CaCu2As2 (space group P-3m1) by HSE06 => mean density of states in a window of roughly ±0.2 eV centred on E_F 0.403 states/eV per atom
AlAu6Ta (space group #123), cell parameters taken from TaPt6Al by AM05 => mean density of states in a window of roughly ±0.2 eV centred on E_F 0.509 states/eV per atom
Ga2B2AsBi3 (space group #5) by r²SCAN+SOC => mean density of states in a window of roughly ±0.2 eV centred on E_F 0.029 states/eV per atom
TaNbMo2 (space group Pm) by PBEsol => mean density of states in a window of roughly ±0.2 eV centred on E_F 0.638 states/eV per atom, Fermi velocity averaged over the Fermi surface 6.226 10⁵ m/s, isotropic shear modulus μ (Hill approximation) 84.79 GPa, Hill Young's modulus E_H 227.2 GPa, ħω_p (directional average) 7.616 eV, bulk resistivity × MFP, directional mean 7.032 10⁻¹⁶ Ω m²
Zn2Sr (space group #129) by LDA => mean density of states in a window of roughly ±0.2 eV centred on E_F 0.719 states/eV per atom
LiSrO2 (space group #123), cell parameters taken from SrAgO2 by HSE06 => mean density of states in a window of roughly ±0.2 eV centred on E_F 0.803 states/eV per atom, Fermi velocity averaged over the Fermi surface 2.625 10⁵ m/s
C54 TiGe2, uniaxially strained by -1.5% along [001], zero transverse strain by WC => mean density of states in a window of roughly ±0.2 eV centred on E_F 0.352 states/eV per atom
Y2Sc2CAs2 (space group I4/mmm) by r2SCAN => mean density of states in a window of roughly ±0.2 eV centred on E_F 0.818 states/eV per atom
CdPt3 (space group #221) by LDA => mean density of states in a window of roughly ±0.2 eV centred on E_F 1.000 states/eV per atom
TaZrC (space group #160), cell parameters taken from TiTaC by LDA => mean density of states in a window of roughly ±0.2 eV centred on E_F 0.587 states/eV per atom, Fermi velocity averaged over the Fermi surface 4.370 10⁵ m/s
ZnAgPdSc (space group #216) by LAK => mean density of states in a window of roughly ±0.2 eV centred on E_F 0.538 states/eV per atom, Fermi velocity averaged over the Fermi surface 6.259 10⁵ m/s
NiZrSi4 (space group #166) by r2SCAN => mean density of states in a window of roughly ±0.2 eV centred on E_F 0.261 states/eV per atom, isotropic shear modulus μ (Hill approximation) 78.32 GPa, Hill Young's modulus E_H 197.9 GPa, elastic stiffness coefficient c11 228.1 GPa, elastic stiffness coefficient c12 101.8 GPa, elastic stiffness coefficient c13 75.12 GPa